First-principles data

* gas-phase reaction ZnCl2 → ZnCl + Cl: PBE0-D3(BJ) Zn-Cl distance to the leaving ligand in the reactant 2.066 Å, total Wiberg-Mayer bond order to the leaving ligand 0.51, relaxed force constant of the bond that breaks 273 N/m, Bader charge on the leaving ligand in the reactant -0.55 e, electronic dissociation energy to unrelaxed fragments 431 kJ/mol